Within rev-vdW-DF2, solid C2F6Te2 (SMILES FC(F)(F)[Te][Te]C(F)(F)F) (molecular crystal in the P21/c structure, primitive cell of 4 formula units) (remark: this method missed its lab check on differences between like compounds) is found to have a change in zero-point energy on sublimation of -1.2 kJ/mol.
Within rev-vdW-DF2, the sublimation Ga2(C4H7O3)2(Me)4(s) → Ga2(C4H7O3)2(Me)4(g) (C4H7O3 has SMILES COC(=O)C(C)[O-]) (molecular crystal, space group P21, 2 formula units per primitive cell) (remark: this method missed its lab check on differences between like compounds) is found to have a change in zero-point energy on sublimation of -4.7 kJ/mol.